DFT results

| Formula | Case | Theory | Remark | Result |
|---|---|---|---|---|
| amorphous In-Zn-O with In:Zn = 1:1 | quenched, defect-free, sample ID 5 | HSE06 ΔSCF on r2SCAN geometries | such values missed their lab check; a learned potential made the glass | shift in mean XPS binding energy difference (O 1s − In 3d), referenced to crystalline In₂O₃ -0.07 eV; shift in mean XPS binding energy difference (O 1s − Zn 2p), referenced to crystalline ZnO -0.52 eV |
| amorphous mixed oxide of indium, gallium and zinc in the atomic proportions 1:1:2 | quenched, defect-free, sample ID 8 | HSE06 ΔSCF on r2SCAN geometries | such values missed their lab check; a learned potential made the glass | shift in mean XPS binding energy difference (O 1s − In 3d), referenced to crystalline In₂O₃ 0.07 eV; average O 1s − Ga 2p core-level binding energy difference minus that of crystalline β-Ga₂O₃ -0.35 eV; shift in mean XPS binding energy difference (O 1s − Zn 2p), referenced to crystalline ZnO -0.49 eV |
| amorphous In-Zn-O with In:Zn = 1:2 | quenched, defect-free, sample ID 4 | LAK ΔSCF on r2SCAN geometries | such values missed their lab check; a learned potential made the glass | shift in mean XPS binding energy difference (O 1s − In 3d), referenced to crystalline In₂O₃ -0.09 eV; shift in mean XPS binding energy difference (O 1s − Zn 2p), referenced to crystalline ZnO -0.44 eV |
| amorphous In-Ga-O with In:Ga = 1:2 | quenched, defect-free, sample ID 8 | HSE06 ΔSCF on r2SCAN geometries | such values missed their lab check; a learned potential made the glass | shift in mean XPS binding energy difference (O 1s − In 3d), referenced to crystalline In₂O₃ 0.20 eV; average O 1s − Ga 2p core-level binding energy difference minus that of crystalline β-Ga₂O₃ -0.11 eV |